crystal, space group, system, method, mean distance to the nearest neighbour [Å], distance between the film's outermost nuclei [Å], shortest distance between two atoms [Å]
Li₂CaBr₄ (110), No. 12, 8.1-Å-thick slab, HSE06, 2.511, 7.520, 2.384
HfNb₂N (100), No. 129, 6.5-Å-thick slab, r2SCAN, 2.278, 5.056, 1.979